Calculated properties

crystal	space group	theory	remark	relative energy E_rel (reference: P63/mmc structure) [meV/atom]
ordered Hf0.5Zr0.5N	P4/mmm, tetragonal	RPA@r2SCAN	-	60.39
Sc2TeSe	R3m	RPA@r2SCAN	-	39.14
MgCN2	R-3m	SCAN	doubtful: it includes the strain energy of another functional's geometry	-0.70
AuSn	Pm-3m, cubic	r2SCAN-L	doubtful: it includes the strain energy of another functional's geometry	154.6
BN	P-6m2, hexagonal	vdW-DF-cx	doubtful: it includes the strain energy of another functional's geometry	-0.67
Ti2AlN	R-3m, rhombohedral	BEEF-vdW	doubtful: it includes the strain energy of another functional's geometry	61.70
MgO	Pm-3m	DFT (PBEsol)	-	673.4
MgHf2C	R3m, rhombohedral	DFT-LDA	doubtful: it includes the strain energy of another functional's geometry	3.66